Simulation summary

When PuRu (space group No. 221) (uniaxial strain ∥ [110]: +1.6%) is calculated with r2SCAN meta-GGA (remark: doubtful; without LO-TO splitting), the highest-frequency Γ mode without LO–TO splitting is 131 cm⁻¹.
When IrPd (space group No. 141) is calculated with HISS (remark: without LO-TO splitting), the highest-frequency Γ mode without LO–TO splitting is 253 cm⁻¹.
When CaGa2Te4 (space group Cccm) is calculated with PET-OMat-S (machine-learned potential) (remark: without LO-TO splitting), the highest-frequency Γ mode without LO–TO splitting is 227 cm⁻¹.
We ran MACE-MPA-0 (machine-learned potential) on O5RuW (space group No. 15) (remark: without LO-TO splitting) and found that its highest-frequency Γ mode without LO–TO splitting is 872 cm⁻¹.
We ran HSE06 hybrid DFT on GeIr3 (space group No. 221) (remark: without LO-TO splitting) and found that its highest-frequency Γ mode without LO–TO splitting is 192 cm⁻¹.
We ran r2SCAN meta-GGA on GdCuF6 (space group R-3m) (remark: without LO-TO splitting) and found that its highest-frequency Γ mode without LO–TO splitting is 599 cm⁻¹.
When Ge2Ir6Si (space group No. 189) is calculated with PET-OMat-S (machine-learned potential) (remark: without LO-TO splitting), the highest-frequency Γ mode without LO–TO splitting is 321 cm⁻¹.
We ran DFT-LDA on W2CoPtNi2 (space group P4mm) (remark: without LO-TO splitting) and found that its highest-frequency Γ mode without LO–TO splitting is 253 cm⁻¹.
We ran MACE-MPA-0 (machine-learned potential) on Ir3Mg4Pt4RhZn4 (space group No. 215) (remark: without LO-TO splitting) and found that its highest-frequency Γ mode without LO–TO splitting is 317 cm⁻¹.
We ran N12 on Ba2Mg2OSb2 (space group No. 139) (remark: without LO-TO splitting) and found that its highest-frequency Γ mode without LO–TO splitting is 363 cm⁻¹.
We ran PET-OMat-S (machine-learned potential) on Cd4SnTe5 (space group No. 44) (remark: without LO-TO splitting) and found that its highest-frequency Γ mode without LO–TO splitting is 141 cm⁻¹.
When C3MoTa3W2 (space group No. 156) is calculated with GGA-PBEsol (remark: without LO-TO splitting), the highest-frequency Γ mode without LO–TO splitting is 684 cm⁻¹.